Q: What does r2SCAN+rVV10 give for LaHfSb [I4/mmm]?
A: The Vzz(La) is -2.92 ×10²¹ V/m², the lanthanum electric field gradient (EFG) asymmetry parameter is 0.00, the La quadrupolar coupling constant CQ (absolute value) is 14.5 MHz, the position of the highest-frequency peak in the lanthanum NQR spectrum is 3.11 MHz, the Vzz(Hf) is -7.71 ×10²¹ V/m² and the hafnium electric field gradient (EFG) asymmetry parameter is 1.

Task: estimate the r2SCAN+rVV10 result for Y6ScTe8 [Fm-3m].
Answer: bulk modulus B0 59 GPa

Task: estimate the DFT-r2SCAN result for Sc2PdAl [Fm-3m].
Answer: abs. cross section per particle volume (small sphere in water, 400–700 nm) 19 μm²/μm³ and abs. cross section per particle volume (small sphere in water, 700–1350 nm) 12 μm²/μm³

Task: estimate the DFT-r2SCAN result for TaIr2Zn [I4/mmm].
Answer: average volume of tantalum atoms by Bader partitioning 11.8 Å3, average volume of iridium atoms by Bader partitioning 18.5 Å3 and average volume of zinc atoms by Bader partitioning 10.4 Å3

Task: estimate the DFT-r2SCAN result for Sc2In3Ga3 [Pmmm].
Answer: optical reflectivity R at 450 nm 65 %, optical reflectivity R at 550 nm 71 %, optical reflectivity R at 633 nm 71 % and optical reflectivity R at 650 nm 71 %

Task: estimate the DFT-r2SCAN result for La2TiZnAs2O2 [P-4m2].
Answer: La 5d electron count per atom (filled states) 1.4, occupied La 5d band center relative to the Fermi level -4.76 eV, La 4f electron count per atom (filled states) 0.2, occupied La 4f band center relative to the Fermi level -4.03 eV, Ti 3d electron count per atom (filled states) 3.0 and occupied Ti 3d band center relative to the Fermi level -2.08 eV

Task: estimate the DFT-r2SCAN result for MgNi10P3 [Fm-3m].
Answer: mean Bader effective charge QB of Mg 1.61 e, mean Bader effective charge QB of Ni -0.04 e and mean Bader effective charge QB of P -0.39 e

Q: What does DFT-r2SCAN give for Rh2PtIn3 [P-3m1]?
A: The In 5p electron count per atom (filled states) is 2.0 and the occupied In 5p band center relative to the Fermi level is -4.40 eV.

Task: estimate the r2SCAN+rVV10 result for In2SnI2Br2 [C2/m].
Answer: ΔEf -0.61 eV atom⁻¹

Q: What does r2SCAN+rVV10 give for H2I3 [Fdd2]?
A: The unscreened plasma frequency is 5.57 eV, the Fermi-surface rms average of vF is 8.56 ×10⁵ m/s, the figure of merit ρ0λ is 19.0 ×10⁻¹⁶ Ω m², the minimum plasma energy ħω_p is 1.49 eV, the max. plasma freq. is 9.40 eV and the product of bulk resistivity and mean free path (ρ0λ) along the optimal axis is 7.70 ×10⁻¹⁶ Ω m².

Task: estimate the DFT-r2SCAN result for YIn7 [Fm-3m].
Answer: elastic stiffness constant C11 68.1 GPa, elastic stiffness constant C12 40.8 GPa and elastic stiffness constant C44 13.8 GPa

Task: estimate the DFT-r2SCAN result for La2Ni3Sn5 [Ibam].
Answer: density of states at the Fermi level 0.35 per eV per atom

Q: What does DFT-r2SCAN give for Y2Rh2Pd [P4/mbm]?
A: The Y 4d electron count per atom (filled states) is 1.9, the occupied Y 4d band center relative to the Fermi level is -2.54 eV, the Rh 4d electron count per atom (filled states) is 8.5, the occupied Rh 4d band center relative to the Fermi level is -2.30 eV, the Pd 4d electron count per atom (filled states) is 9.3 and the occupied Pd 4d band center relative to the Fermi level is -2.63 eV.

Task: estimate the r2SCAN+rVV10 result for GaIrS3 [P21/m].
Answer: Pugh ratio (K/G) 1.84, longitudinal acoustic velocity 3.65 km s⁻¹, shear-wave speed cs 2.05 km s⁻¹, average acoustic velocity 2.28 km s⁻¹, Debye temperature 250 K and κL,min 0.58 W m-1 K-1

Q: What does DFT-r2SCAN give for V2Ru3 [I4/mmm]?
A: The interband ε2 at 3 eV is 33 and the interband ε2 at 5 eV is 11.

Q: What does r2SCAN+U give for Co5(P2O7)4 [P-1]?
A: The ΔEf is -1.91 eV atom⁻¹.

Task: estimate the DFT-r2SCAN result for Li3(N2H4)(BH4)3 [P21].
Answer: density of states effective mass for electrons 0.98 m_e, conduction band effective density of states Nc at 300 K 2.4e+19 per cm³, energy separation between the two lowest conduction bands 0.25 eV, valence-band hole effective mass 5.8 m_e, valence band DOS mass 4.4 m_e and VB effective density of states at 300 K 2.3e+20 per cm³

Q: What does DFT-r2SCAN give for Zr2O [P42/mnm]?
A: The ΔEf is -1.93 eV atom⁻¹.

Q: What does r2SCAN+rVV10 shifted to the HSE06 gap give for C5H12Cl2N4OZn [P-1]?
A: The photon energy hν at the 1 per micron onset of direct absorption is 5.86 eV, the calculated blueshift of the absorption onset from the bandgap is 0.09 eV, the photon energy hν at the 10 per micron onset of direct absorption is 5.88 eV, the direct contribution to the absorption coefficient at 589 nm is 0.00 per μm and the photovoltaic efficiency limit of a 0.5 μm film from direct optical transitions is 0.0 %.

Q: What does r2SCAN shifted to the HSE06 gap give for Ba2Bi2Si4O13 [C2/c]?
A: The long-wavelength refractive index is 1.85, the ε_inf is 3.41, the index of refraction at 589 nm is 1.88, the long-wavelength birefringence is 0.035, the Δn at 589 nm is 0.037 and the Abbe no. is 37.

Task: estimate the DFT-r2SCAN result for CaAg6Ge2 [P4/mmm].
Answer: density of states at the Fermi level 0.31 per eV per atom

Q: What does r2SCAN+rVV10 give for HfBr4 [P2/c]?
A: The cell volume per atom is 31.7 Å³/atom.

Task: estimate the DFT-r2SCAN result for Ca2Ni3GaAs4 [P-4m2].
Answer: occupied As 4s band center relative to the Fermi level -11.83 eV, As 4p electron count per atom (filled states) 3.9 and occupied As 4p band center relative to the Fermi level -4.29 eV

Task: estimate the DFT-r2SCAN result for Y4Ni3Cu [Pmm2].
Answer: cell volume per atom 20.4 Å³/atom